Computed values

When Mo migration by the vacancy mechanism in VN (space group P-6m2) (on V's site, paired with a vacancy of V, rich limits set by the pure elements or spontaneous vacancies, ignoring other compounds) is calculated with PBEsol on r²SCAN geometries (remark: the same calculation in r2SCAN missed its lab check; diffusion in real samples may be far faster), the Q with thermal equilibrium vacancies (V-rich limit) is 7.43 eV and the Q with thermal equilibrium vacancies (N-rich limit) is 4.67 eV.